DFT results

Q: What does DFT (LDA) give for AuAgIn (space group F-43m)?
A: The density of states within about 0.2 eV of the Fermi level is 0.379 states/eV per atom and the mean Fermi velocity is 11.58 10⁵ m/s.

Task: estimate the RS-DDH result for Au1 K1 O2 (space group C2/m).
Answer: calculated smallest direct gap 4.329 eV and median energy of the optical transitions 9.092 eV

Q: What does TM give for ZrNiAl-type LaPdSn (uniaxial strain ∥ [112̄0]: +1.5%)?
A: The density of states within about 0.2 eV of the Fermi level is 0.300 states/eV per atom.

Task: estimate the hybrid DFT (HSE06) result for tetragonal PbTiO₃ (uniaxial strain ∥ [100]: -1.2%).
Answer: calculated band gap 3.01 eV

Task: estimate the DFT (r2SCAN) result for BaLa2Ir (space group R3m).
Answer: volume 40.8 Å³ per atom

Task: estimate the DFT (r2SCAN) result for Sb1 Sr1 Ti1 (space group I4/mmm) (remark: doubtful: a missing or small moment may come from starting with too little spin, or none).
Answer: volume 27.7 Å³ per atom

Q: What does PET-OMat-S (machine-learned potential) give for Al3 As5 B1 Ga1 (space group R3m)?
A: The formation energy is -0.23 eV per atom.

Q: What does rVV10+SOC give for L10 AuCu (uniaxial strain ∥ [110]: +2%) (remark: without LO-TO splitting)?
A: The highest zone-center phonon is 185 cm⁻¹.

Q: What does AM05 give for CuAl4InO8 (space group R3m)?
A: The electron effective mass is 0.41 electron masses.

Task: estimate the DFT (PBEsol) result for La1 Pd2 Sr1 (space group P4/mmm).
Answer: phonon-limited resistivity at 300 K 18.4 μΩ cm

Q: What does vdW-DF3-opt2 give for As1 Ga4 P1 Sb2 (space group Pmm2) (ε = +1.5% along [010], all other strain components zero) (remark: without LO-TO splitting)?
A: The highest zone-center phonon is 308 cm⁻¹.

Task: estimate the DD-RSH-CAM result for F3 Na3 O3 W1 (space group R3).
Answer: calculated band gap 9.20 eV